DFT results

Ba₂AuAlO₄ (P4/mmm, tetragonal)
functional: GGA-PBEsol
Hill-averaged shear modulus GH: 44.53 GPa
E_VRH: 117.5 GPa
elastic stiffness c11: 160.2 GPa
elastic stiffness c12: 88.59 GPa
elastic stiffness c13: 71.28 GPa

ordered CsCaBr₂.₅Cl₀.₅ (Amm2, orthorhombic)
functional: GGA-PBEsol
Hill-averaged shear modulus GH: 11.00 GPa
E_VRH: 28.29 GPa
highest zone-center phonon frequency of the computed cell: 250.8 cm^-1
ΔE_mix vs. P4/mbm CsCaCl₃ and P4/mbm CsCaBr₃: -0.490 meV/atom
νH: 0.286
speed of sound (longitudinal, polycrystalline): 3.133 km/s

ordered EuSe₀.₅Te₀.₅ (Pmmn, orthorhombic)
functional: PET-OMat-S (machine-learned potential)
Hill-averaged shear modulus GH: 26.10 GPa
E_VRH: 63.81 GPa
νH: 0.223
speed of sound (longitudinal, polycrystalline): 3.322 km/s
polycrystalline shear wave velocity: 1.985 km/s
Debye temperature from elastic wave velocities: 206.0 K

BaSr2O3 (P-3m1)
functional: GGA-PBEsol
Hill-averaged shear modulus GH: 49.97 GPa
E_VRH: 125.8 GPa
elastic stiffness c11: 149.7 GPa
elastic stiffness c12: 52.36 GPa
elastic stiffness c13: 56.55 GPa

ordered Cd₀.₁₂₅Hg₀.₅Zn₀.₃₇₅Te (P3m1, trigonal)
functional: PET-OMat-S (machine-learned potential)
Hill-averaged shear modulus GH: 14.93 GPa
E_VRH: 39.31 GPa
elastic stiffness c11: 55.61 GPa
elastic stiffness c12: 28.22 GPa
elastic stiffness c13: 21.42 GPa
elastic stiffness c33: 68.40 GPa

GaAl₂As₂Bi (Cm, monoclinic)
functional: PET-OMat-S (machine-learned potential)
Hill-averaged shear modulus GH: 32.47 GPa
E_VRH: 81.08 GPa
νH: 0.248
speed of sound (longitudinal, polycrystalline): 4.395 km/s
polycrystalline shear wave velocity: 2.542 km/s
Debye temperature from elastic wave velocities: 281.5 K

Pd4Au (C2/m)
functional: PET-OMat-S (machine-learned potential)
Hill-averaged shear modulus GH: 37.41 GPa
E_VRH: 103.9 GPa
νH: 0.389
speed of sound (longitudinal, polycrystalline): 3.969 km/s
polycrystalline shear wave velocity: 1.693 km/s
Debye temperature from elastic wave velocities: 226.8 K

Sr₂RuGa (R3m, rhombohedral)
functional: SevenNet-l3i5 (machine-learned potential)
Hill-averaged shear modulus GH: 6.46 GPa
E_VRH: 17.91 GPa
elastic stiffness c11: 71.84 GPa
elastic stiffness c12: 62.84 GPa
elastic stiffness c13: 8.82 GPa
elastic stiffness c33: 17.23 GPa